According to SevenNet-0 (machine-learned potential), O1 Pb1 S1 in P2₁3 has an elastic Debye temperature of 114.3 K.
At the HSE level, a neutral missing P atom (v_P) (next to 1 P) in ordered In₀.₅Ga₀.₅P in R-3m (32-atom simulation cell, with respect to the elemental phases) shows a defect formation energy of 1.69 eV.